{"compound": "C₃H₉ClSn", "space_group": "P2₁/m", "method": "PET-OMat-S+D3(BJ) (machine-learned potential)", "cell volume per atom [Å^3/atom]": 12}
{"compound": "Lu₂SbTe", "space_group": "Fd3̄m", "system": "same cell size and shape as Y₂SbTe", "method": "DFT (r2SCAN)", "density of electronic states g(E) within roughly 0.4 eV on either side of the Fermi level [states/eV per atom]": 0.369}